DFT results

## TiCuK₂S₄ (P6̄m2, No. 187), Se_{S} defect (next to 3 Cu), 1 out of 16
DFT (PBEsol) results
density of states within about 0.4 eV of the Fermi energy: 0.464 states/eV per atom
spin polarization near E_F: -19.68 %
net spin magnetisation per cell: 3.31 Bohr magnetons
maximum local spin moment: 0.283 Bohr magnetons

## Mg₂Cd₄S₃Se₃ (P3̄m1, No. 164)
PBE+D4 results
remark: doubtful
density of states within about 0.4 eV of the Fermi energy: 0.082 states/eV per atom

## Al₄AgCo (R3̄m, No. 166), Zn_{Co} defect, 1 out of 4
DFT-LDA results
density of states within about 0.4 eV of the Fermi energy: 0.449 states/eV per atom

## PtTiSe₄ (P3̄m1, No. 164), neutral V_{Se} defect (site 2 of 4), 36-atom supercell
PBE+D3(BJ) results
density of states within about 0.4 eV of the Fermi energy: 0.337 states/eV per atom

## orthorhombic OsB₂, neutral V_{Os} defect, 24-atom supercell
DFT (PBE) results
density of states within about 0.4 eV of the Fermi energy: 0.244 states/eV per atom

## WC-type MoN (P6̄m2, No. 187)
DFT (PBEsol) results
density of states within about 0.4 eV of the Fermi energy: 0.541 states/eV per atom

## Ni₂CoS₄ (Fddd, No. 70), Fe_{Co} defect, 1 out of 4
optB88-vdW results
remark: doubtful
density of states within about 0.4 eV of the Fermi energy: 0.505 states/eV per atom

## Sr₃Ba₃K₂ (R3m, No. 160)
LAK results
density of states within about 0.4 eV of the Fermi energy: 1.403 states/eV per atom